DFT results

compound & symmetry & functional & result \\
\hline
TaSb3O8F4 & Fmmm & DFT (PBEsol) & formation energy -1.8 eV per atom \\
GaAlB2N4 & Cm & PBE0@PBE & theoretical band gap 6.1 eV \\